SnSi2CGe2 (space group P1), Al substituting for Sn (next to 2 C and 2 Ge), 1 out of 6 by GGA-PBEsol → density of states within about 0.4 eV of the Fermi energy 0.173 states/eV per atom
H4AsF (space group P63mc), Se substituting for F, 1 out of 6 by GGA-PBE → total spin moment per cell 1 Bohr magnetons